Compound & Space group & Method & Result \\
\hline
MgRh$_6$Sb$_4$ & #187 & r²SCAN & states at Fermi level with spin-orbit coupling 0.48 per eV per atom \\
UPdSi & #62 & r²SCAN & states at Fermi level with spin-orbit coupling 0.90 per eV per atom \\
Mg$_4$WRh$_5$ & #123 & r²SCAN & states at Fermi level with spin-orbit coupling 0.53 per eV per atom; cohesive energy with spin-orbit coupling 4.46 eV/atom \\
Mg4Rh2PdAu & R-3m & r²SCAN & states at Fermi level with spin-orbit coupling 0.17 per eV per atom \\
MnPd$_{12}$Au$_5$ & #12 & r²SCAN & states at Fermi level with spin-orbit coupling 0.94 per eV per atom \\
CaIrBi2 & P4/nmm & r2SCAN+rVV10 & states at Fermi level with spin-orbit coupling 0.45 per eV per atom \\
Sc5PdPt4 & P4/mmm & r²SCAN & states at Fermi level with spin-orbit coupling 0.54 per eV per atom \\
PtAg$_4$ & #12 & r²SCAN & states at Fermi level with spin-orbit coupling 0.33 per eV per atom \\
SrAg$_9$Sn$_2$ & #166 & r²SCAN & states at Fermi level with spin-orbit coupling 0.28 per eV per atom \\
Sr$_2$Au$_{15}$Sb$_2$ & #166 & r²SCAN & states at Fermi level with spin-orbit coupling 0.31 per eV per atom \\
CaLaIr$_4$Si$_4$ & #123 & r²SCAN & states at Fermi level with spin-orbit coupling 0.32 per eV per atom; cohesive energy with spin-orbit coupling 6.06 eV/atom \\
LaAu$_4$ZnAl$_2$ & #166 & r²SCAN & states at Fermi level with spin-orbit coupling 0.38 per eV per atom \\
La$_8$Sb$_3$AsTe$_4$ & #166 & r2SCAN+rVV10 & states at Fermi level with spin-orbit coupling 0.42 per eV per atom \\
PbMgPuO$_6$ & #163 & r²SCAN & states at Fermi level with spin-orbit coupling 0.22 per eV per atom \\
Au$_3$Sn$_2$Sb$_2$ & #12 & r2SCAN+rVV10 & states at Fermi level with spin-orbit coupling 0.37 per eV per atom \\
In$_5$Sb & #38 & r²SCAN & states at Fermi level with spin-orbit coupling 0.37 per eV per atom \\
Ca$_2$Pt$_3$Zn & #166 & r²SCAN & states at Fermi level with spin-orbit coupling 0.29 per eV per atom; cohesive energy with spin-orbit coupling 4.47 eV/atom \\
SrAuZn$_2$Ga & #107 & r²SCAN & states at Fermi level with spin-orbit coupling 0.46 per eV per atom \\
Cu$_2$CoTe$_3$ & #12 & r²SCAN & states at Fermi level with spin-orbit coupling 0.38 per eV per atom \\
BaHfSe$_3$ & #20 & r2SCAN+rVV10 & states at Fermi level with spin-orbit coupling 0.017 per eV per atom \\
Pu$_4$Sb$_2$AsN$_2$ & #12 & r²SCAN & states at Fermi level with spin-orbit coupling 0.82 per eV per atom \\
Ca$_2$Ir$_4$CuGe$_3$ & #115 & r²SCAN & states at Fermi level with spin-orbit coupling 0.37 per eV per atom \\
CaHfPt & #129 & r²SCAN & states at Fermi level with spin-orbit coupling 0.77 per eV per atom; cohesive energy with spin-orbit coupling 5.26 eV/atom \\
La$_2$NiRh$_3$Sn$_4$ & #115 & r²SCAN & states at Fermi level with spin-orbit coupling 0.69 per eV per atom \\
anti-Th3P4-type La$_4$Sb$_3$ & - & r2SCAN+rVV10 & states at Fermi level with spin-orbit coupling 1.14 per eV per atom \\
K6Na14ZnTl18 & Pm-3 & r²SCAN & states at Fermi level with spin-orbit coupling 0.015 per eV per atom \\
TiW & #59 & r²SCAN & states at Fermi level with spin-orbit coupling 1.00 per eV per atom; cohesive energy with spin-orbit coupling 6.11 eV/atom \\
LiAmS2 & R-3m & r²SCAN & states at Fermi level with spin-orbit coupling 0.55 per eV per atom \\
RhInSn & I4/mmm & r²SCAN & states at Fermi level with spin-orbit coupling 0.53 per eV per atom \\
Ti$_2$MnPt$_2$CuAl$_2$ & #115 & r²SCAN & states at Fermi level with spin-orbit coupling 0.50 per eV per atom; cohesive energy with spin-orbit coupling 4.98 eV/atom \\
Ba$_2$IrAu$_3$Sn$_4$ & #115 & r²SCAN & states at Fermi level with spin-orbit coupling 0.53 per eV per atom \\
SrCuAu11 & C2/m & r²SCAN & states at Fermi level with spin-orbit coupling 0.26 per eV per atom \\